Calculated properties

When a Ga substitutional on Sn in ordered V3Sn0.5Ge0.5 (Pm-3, cubic) (1-in-4 replacement) is calculated with DFT (PBEsol), the density of states within about 0.4 eV of the Fermi level is 1.318 states/eV per atom.
We ran HSE06 hybrid DFT on a Ni substitutional on Pt (site 1 of 4) in Pt9ZrMg2 (P4/mmm, tetragonal) (1-in-18 replacement) and found that its density of states within about 0.4 eV of the Fermi level is 0.562 states/eV per atom.
We ran PBEsol+DMFT on a neutral Mn-site vacancy in AlAu5Mn (P4/mmm, tetragonal) (cell size N_atoms = 28) and found that its largest lasting moment of a d shell in the paramagnet is 3.985 μB and its largest instantaneous moment of a d shell is 4.052 μB.
We ran r2SCAN meta-GGA on Si substituting for Ga (4-fold site) in Ba2CuGa3Ge4 (C222) (1 in 9) (remark: doubtful: the k-mesh, or the interpolation on it, may be too coarse) and found that its lattice constant a is 6.569 Å and its lattice constant b is 6.617 Å.
We ran r2SCAN meta-GGA on GaNiTa (P-6m2, hexagonal) and found that its formation energy is -0.31 eV per atom.
We ran HISS on a S substitutional on O in kappa-phase Mo4Zr9O3 (1-in-6 replacement) and found that its density of states within about 0.4 eV of the Fermi level is 0.436 states/eV per atom.
We ran r2SCAN meta-GGA on an Al substitutional on Fe (site 1 of 2) in Fe2K2Rb4O5 (Cm, monoclinic) (1-in-4 replacement) and found that its net spin moment of the cell is 3 μB and its largest spin moment on one atom is 3.284 μB.
When the (110) facet of full-Heusler Ru2TiGe (10.6-Å-thick slab) is calculated with WC, the density of states within about 0.2 eV of the Fermi level is 0.498 states/eV per atom.
When the (311) facet of L12 Ni3Pt (Pm-3m, cubic) (6.5-Å-thick slab) is calculated with r2SCAN meta-GGA, the calculated band gap is 0.00 eV.
When the (110) facet of Zn4La (Cmcm, orthorhombic) (5.3-Å-thick slab) is calculated with r2SCAN meta-GGA, the work function is 3.48 eV.
When RbCl3 (R-3m, rhombohedral) is calculated with PBEsol+D3, the formation energy is -1.26 eV per atom.
Experiment gives GeCu2O4 (I41/amd) a = 5.593, c = 9.396 Å (hausmannite type, X-ray diffraction). We ran r2SCAN meta-GGA on spinel GeCu2O4 (I41/amd) (remark: doubtful: two programs disagree under PBEsol) and found that its lattice constant c is 9.773 Å.
When a Cu substitutional on Mg (site 2 of 2) in magnesium orthosilicate (P-3m1, trigonal) (1-in-12 replacement) is calculated with r²SCAN+rVV10, the net spin moment of the cell is 1 μB and the largest spin moment on one atom is 0.697 μB.
When a Hg substitutional on Al in Al12W (Im-3, cubic) (1-in-24 replacement) is calculated with TM, the density of states within about 0.4 eV of the Fermi level is 0.385 states/eV per atom.
We ran HSE06 hybrid DFT on an Y substitutional on Zr in Al6MoZr (P4/mmm, tetragonal) (1-in-4 replacement) and found that its substitution energy is 1.15 eV.
We ran HSE06+D3(BJ) on a Br substitutional on Te in ordered GaTe0.25Se0.75 (Pmn2_1, orthorhombic) (1-in-4 replacement) (remark: doubtful) and found that its calculated widest gap near the Fermi level is 1.059 eV.
When the (10-10) surface of IrPd2Te6 (P-31m) (18.5 Å film) is calculated with r²SCAN+SOC, the work function is 4.77 eV.
We ran DFT (PBEsol) on a neutral Ge-site vacancy in TiGeO4 (I4_1md, tetragonal) (cell size N_atoms = 48) (remark: doubtful: the moment doesn't fit the electron count, so bands are partly filled on this k-mesh) and found that its net spin moment of the cell is 2.325 μB and its largest spin moment on one atom is 0.338 μB.
We ran r²SCAN+rVV10 on VHf5C2N4 (P3m1, trigonal) and found that its density of states within about 0.4 eV of the Fermi level is 0.320 states/eV per atom.
We ran DFT (PBEsol) on an Au substitutional on Zn (next to 4 Ca and 4 Sr) in ordered Sr0.5Ca1.5Zn (P4mm, tetragonal) (1-in-8 replacement) and found that its density of states within about 0.4 eV of the Fermi level is 0.829 states/eV per atom.
We ran r2SCAN meta-GGA on the (110) facet of CuRbC2 (P4/mmm, tetragonal) (12.6-Å-thick slab) and found that its calculated smallest direct gap is 1.931 eV.
We ran HSE06 hybrid DFT on SnTl2HgI4 (C2/m, monoclinic) and found that its shortest distance between two atoms is 3.167 Å.
We ran r2SCAN meta-GGA on ordered Sn0.5Ge0.25Si0.25O2 (P2/m, monoclinic) and found that its volume is 10.3 Å³ per atom.
When a Ru substitutional on Si in akimotoite (magnesium metasilicate) (R-3, rhombohedral) (1-in-14 replacement) is calculated with DFT-LDA, the net spin moment of the cell is 1.999 μB and the largest spin moment on one atom is 1.407 μB.